First-principles data

| Formula | Symmetry | System | Functional | Remark | Result |
|---|---|---|---|---|---|
| monoclinic hafnia | P2<sub>1</sub>/c, #14 | Mo<sub>i</sub> defect, charge +3, spin 1/2, about C1 symmetry, nucleus: O with 3 Hf at 2.12 to 2.38 Å and 1 Mo at 2.15 Å, 2.15 Å from the atom with the most spin | PBEsol on HSE06 geometries | - | ¹⁷O A<sub>iso</sub> -0.43 MHz; anisotropic ¹⁷O hyperfine coupling constant b (A∥ = a + 2b) -3.89 MHz; quadrupolar coupling constant χ of oxygen-17 -3.87 MHz; spin density integrated over the atom's Voronoi cell 0.028 electrons |
| alpha-quartz silica | P3<sub>2</sub>21, #154 | Al<sub>Si</sub>-B<sub>Si</sub> complex, charge -1, spin 1/2, about C1 symmetry, nucleus: O with 1 B at 1.44 Å and 1 Si at 1.60 Å, 2.3 Å from the atom with the most spin | HSE | HSE06, which gave the structure, may spread the hole too far | ¹⁷O A<sub>iso</sub> -21.1 MHz; anisotropic ¹⁷O hyperfine coupling constant b (A∥ = a + 2b) -13.7 MHz; quadrupolar coupling constant χ of oxygen-17 -5.93 MHz; quadrupole asymmetry parameter 0.22; spin density integrated over the atom's Voronoi cell 0.076 electrons; s contribution to the site's PAW-sphere spin magnetisation 0.003 electrons |